Calculated properties

crystal & space group & case & functional & remark & result \\
\hline
interstitial Ni atom in organosilicate glass (SiCOH) with 25% CH2 bridges & - & charge 0, mean over cells & DFT-r2SCAN & the glass is a bond-switching model & Bader charge of Ni at the transition state of migration 0.27 e; M_tot at the migration TS 0.0 μ_B; minimum Ni–neighbour separation at the saddle point of the migration path 1.53 Å; distortion energy of the amorphous matrix at the saddle point for migration 1.40 eV \\
cubic ruthenium monosilicide (RuSi) & Pm-3m & substitutional Ni impurity at the Si site & DFT-r2SCAN & - & partial charge on nickel from Bader analysis 0.20 e; local magnetic moment on Ni 0.88 μ_B; relaxation volume ΔV_rel -1.6 Å^3; d_min(Ni-Ru) 2.57 Å; d_min(Ni-Si) 2.86 Å \\
hexagonal tantalum diboride (TaB2) & P6/mmm & substitutional Ni impurity at the Ta site & DFT-r2SCAN & - & partial charge on nickel from Bader analysis 0.27 e; local magnetic moment on Ni 0 μ_B; relaxation volume ΔV_rel -0.5 Å^3; d_min(Ni-B) 2.05 Å \\
bare Ni(111) slab & - & surface Ni atom (bonded to H and 9 Ni; level with the adsorbate-free surface's top heavy atom; one of 2 alike) beside the adsorbed product of the step N2H4 → NHNH2* + H* (N2H4 dissociates at a bond to H), coverage 1.20 per nm² & r2SCAN on r2SCAN+rVV10 geometries & the product may have lower forms & Q_Bader of Ni (ground state) 0.02 e; Bader charge on Ni in the core-hole state, including the charge of the hole 0.18 e; local spin magnetic moment on Ni in the ground state 0.61 μ_B; local spin magnetic moment on Ni in the core-hole state -0.03 μ_B \\